Crystal, Symmetry, Theory, Remark, Highest Γ-point phonon frequency [cm-1]
YAgOTe, R-3m, PBEsol, "doubtful: differences from other cells or methods may come from unequal k-meshes, smearings or other settings; without LO-TO splitting", 477